Calculated properties

Q: What does HSE06 hybrid DFT give for LiZr2RhIrCuSn2 in R3m?
A: The calculated minimum vertical gap between the valence and conduction bands is 0.83 eV.

Task: estimate the HSE06 hybrid DFT result for GaVO2(OH)2 in C2/m.
Answer: calculated minimum vertical gap between the valence and conduction bands 3.29 eV

Task: estimate the HSE06 hybrid DFT result for rubidium auride in Fm-3m.
Answer: calculated minimum vertical gap between the valence and conduction bands 2.56 eV

Task: estimate the HSE06 hybrid DFT result for Mo8BS16Cl3 in R32.
Answer: calculated minimum vertical gap between the valence and conduction bands 2.13 eV